First-principles data

formula & symmetry & case & theory & remark & substitution energy [eV] \\
\hline
Ag2SnSiTe4 & Fmm2 & Cu substituting for Sn, 1 in 4 & HSE06 & doubtful: it includes the strain energy of another functional's geometry & 0.29 \\
YNiAu & #14 & silver substituting for gold (Ag$_\text{Au}$), substitution level 1/8 & HSE06 & - & 0.77 \\
Cd$_{4}$ZnSe$_{2}$Te$_{3}$ & #5 & iodine substituting for tellurium (I$_\text{Te}$) (site 3 of 3), substitution level 1/9 & r2SCAN & - & 0.99 \\
AgInSe$_{2}$ & #166 & platinum substituting for silver (Pt$_\text{Ag}$), substitution level 1/7 & HSE06 & doubtful: it includes the strain energy of another functional's geometry & 0.99 \\